Calculated properties

## amorphous InGaZnO4 (cooled at 3 K/ps), O atom (of a hydroxyl; neighbours Ga at 1.94 Å (which has 4 O), In at 2.29 Å (5 O), In at 2.59 Å (6 O); H at 0.976 Å; 0.98 Å from the defect) at an O vacancy holding two H (charge +2; as one H on metal and a hydroxyl; the missing O was bonded to 2 In, 1 Ga and 1 Zn; nearest metals Ga at 1.9 Å, Zn at 2.1 Å, In at 2.3 Å, In at 2.5 Å and Zn at 3.3 Å)
DFT (r2SCAN) results
remark: such values missed their lab check; a learned potential made the glass; the sign means little, as η is near 1
¹⁷O quadrupole coupling C_Q (eQV_zz/h): -5.63 MHz
asymmetry parameter η of the electric field gradient tensor: 0.88